DFT results

| crystal | space group | method | elastic constant C13 [GPa] | elastic constant C33 [GPa] | elastic constant C44 [GPa] | Poisson's ratio (Hill average) | Vickers hardness (empirical estimate) [GPa] | longitudinal speed of sound in a polycrystal [km/s] |
|---|---|---|---|---|---|---|---|---|
| Al3P2As | I-4m2 | DFT-PBE | 56.95 | 117.6 | 57.14 | 0.259 | 6.726 | 7.019 |